DFT results

Compound, Space group, System, Theory, Remark, Result
Ca2Rh2Zn, C2/c, "(100) facet, 14.1 Å slab", DFT-r2SCAN, -, mean distance to the nearest neighbour 2.650 Å; distance between the film's outermost nuclei 12.39 Å; shortest distance between two atoms 2.447 Å
C3Ti2W2, C2/m, "(001) facet, 10.3 Å slab", DFT-r2SCAN, -, mean distance to the nearest neighbour 2.044 Å; distance between the film's outermost nuclei 8.631 Å; shortest distance between two atoms 1.937 Å
Br4Cl2Rb2Te, I4/m, "(101) facet, 12.2 Å slab", DFT-r2SCAN, -, mean distance to the nearest neighbour 2.815 Å; distance between the film's outermost nuclei 9.556 Å; shortest distance between two atoms 2.550 Å
BaBiHgRb, F-43m, "(110) facet, 5.9 Å slab", DFT-HSE06, -, mean distance to the nearest neighbour 3.521 Å; distance between the film's outermost nuclei 4.593 Å; shortest distance between two atoms 3.317 Å
Fe2PdNi, I4/mmm, "(100) surface, 5.4 Å film", DFT-PBEsol, -, mean distance to the nearest neighbour 2.520 Å; distance between the film's outermost nuclei 3.710 Å; shortest distance between two atoms 2.500 Å
AlZn, P4/nmm, "(100) facet, 4.2 Å slab", DFT-r2SCAN, -, mean distance to the nearest neighbour 2.691 Å; distance between the film's outermost nuclei 2.765 Å; shortest distance between two atoms 2.626 Å
BaCuSn, P4/nmm, "(100) facet, 11.7 Å slab", DFT-r2SCAN, -, mean distance to the nearest neighbour 2.858 Å; distance between the film's outermost nuclei 9.822 Å; shortest distance between two atoms 2.590 Å
NbSSe3W, Pmn21, "two-dimensional crystal, thickness of 3 layers", r²SCAN+D3(BJ), -, mean distance to the nearest neighbour 2.476 Å; height between the outermost atoms 16.10 Å; mean spacing of the layers 6.364 Å
CdSbTl3, P21/m, -, DFT-PBEsol, "doubtful: the k-mesh, or the interpolation on it, may be too coarse", mean distance to the nearest neighbour 3.194 Å; lattice constant a 5.297 Å; lattice constant b 5.076 Å; lattice constant c 10.44 Å; β of the conventional cell 104.1 °
HfAg, -, "(001) film, about 13 Å thick, with Ta for the outermost Hf", DFT-PBEsol, -, mean distance to the nearest neighbour 2.820 Å; height between the outermost atoms 10.82 Å; distance from a replaced site to the nearest atom of the rest of the film 2.782 Å
Cr2TeO6, P42/mnm, "(001) surface, 13.7 Å film", DFT-HSE06, -, mean distance to the nearest neighbour 1.838 Å; distance between the film's outermost nuclei 13.44 Å
Ge2LaNi, Pnma, "(110) facet, 9.0 Å slab", DFT-r2SCAN, -, mean distance to the nearest neighbour 2.505 Å; distance between the film's outermost nuclei 8.474 Å; shortest distance between two atoms 2.334 Å
Al4AsGaP4, Imm2, "(010) facet, 9.7 Å slab", DFT-HSE06, -, mean distance to the nearest neighbour 2.348 Å; distance between the film's outermost nuclei 8.155 Å; shortest distance between two atoms 2.319 Å
V3CrMn, Cmcm, "(001) surface, 6.1 Å film", DFT-r2SCAN, -, mean distance to the nearest neighbour 2.410 Å; distance between the film's outermost nuclei 4.061 Å; shortest distance between two atoms 2.361 Å
WInO4, P21/c, "(001) surface, 10.6 Å film", DFT-r2SCAN, -, mean distance to the nearest neighbour 1.903 Å; distance between the film's outermost nuclei 10.52 Å; shortest distance between two atoms 1.735 Å
Al2MnV, F-43m, "(110) facet, 16.6 Å slab", DFT-r2SCAN, doubtful, mean distance to the nearest neighbour 2.534 Å; distance between the film's outermost nuclei 15.56 Å; shortest distance between two atoms 2.511 Å
Nb2TaW8, C2/m, "(001) facet, 13.7 Å slab", DFT-r2SCAN, -, mean distance to the nearest neighbour 2.699 Å; distance between the film's outermost nuclei 12.73 Å; shortest distance between two atoms 2.565 Å
K2CuNbS4, Fddd, "(100) surface, 5.5 Å film", DFT-r2SCAN, -, mean distance to the nearest neighbour 2.460 Å; distance between the film's outermost nuclei 6.109 Å; shortest distance between two atoms 2.164 Å
Ta4WRu, -, "(110) film, about 9 Å thick, with Fe for the outermost Ru", DFT-PBEsol, -, mean distance to the nearest neighbour 2.629 Å; height between the outermost atoms 6.678 Å; distance from a replaced site to the nearest atom of the rest of the film 2.441 Å
La4As2TeS, Imma, "(110) surface, 15.3 Å film", DFT-r2SCAN, -, mean distance to the nearest neighbour 2.999 Å; distance between the film's outermost nuclei 13.08 Å; shortest distance between two atoms 2.871 Å
AgRuScZr, P4mm, "(110) facet, 6.7 Å slab", DFT-r2SCAN, -, mean distance to the nearest neighbour 2.747 Å; distance between the film's outermost nuclei 4.684 Å; shortest distance between two atoms 2.601 Å
BaBr2HgO2Pb, Cm, "(010) facet, 6.2 Å slab", DFT-HSE06, -, mean distance to the nearest neighbour 2.427 Å; distance between the film's outermost nuclei 6.241 Å; shortest distance between two atoms 1.966 Å
AgAlHfPd, F-43m, "(110) facet, 13.6 Å slab", DFT-r2SCAN, -, mean distance to the nearest neighbour 2.657 Å; distance between the film's outermost nuclei 12.80 Å; shortest distance between two atoms 2.513 Å
Nb2Te3, P21/m, "(010) surface, 7.2 Å film", DFT-r2SCAN, -, mean distance to the nearest neighbour 2.694 Å; distance between the film's outermost nuclei 6.354 Å; shortest distance between two atoms 2.612 Å
MoNbS8W2, Pm, "two-dimensional crystal, 1-layer-thick film", r²SCAN+D3(BJ), -, mean distance to the nearest neighbour 2.409 Å; height between the outermost atoms 3.124 Å; lattice constant a 3.222 Å; lattice constant b 11.19 Å
O4TaTi, P2/c, "(001) facet, 7.5 Å slab", DFT-r2SCAN, -, mean distance to the nearest neighbour 1.914 Å; distance between the film's outermost nuclei 6.667 Å; shortest distance between two atoms 1.845 Å
PtSbTe, P213, "(001) surface, 9.8 Å film", DFT-r2SCAN, -, mean distance to the nearest neighbour 2.675 Å; distance between the film's outermost nuclei 8.234 Å; shortest distance between two atoms 2.655 Å
Ac2MgO4, I4/mmm, "(100) facet, 5.9 Å slab", DFT-HSE06, -, mean distance to the nearest neighbour 2.144 Å; distance between the film's outermost nuclei 4.412 Å; shortest distance between two atoms 1.972 Å
In4AlN2As3, R3m, "(11-20) surface, 3.9 Å film", DFT-r2SCAN, -, mean distance to the nearest neighbour 2.186 Å; distance between the film's outermost nuclei 3.099 Å; shortest distance between two atoms 1.777 Å
CoNi2Ru, P-6m2, "(11-20) facet, 5.1 Å slab", DFT-PBEsol, -, mean distance to the nearest neighbour 2.386 Å; distance between the film's outermost nuclei 3.700 Å; shortest distance between two atoms 2.331 Å
Ca2LaZn3, P4/mmm, "(101) facet, 10.3 Å slab", DFT-r2SCAN, -, mean distance to the nearest neighbour 3.024 Å; distance between the film's outermost nuclei 9.093 Å; shortest distance between two atoms 2.700 Å
Ga2Mg3Pd3, Cmcm, "(001) facet, 6.5 Å slab", DFT-r2SCAN, -, mean distance to the nearest neighbour 2.563 Å; distance between the film's outermost nuclei 4.792 Å; shortest distance between two atoms 2.497 Å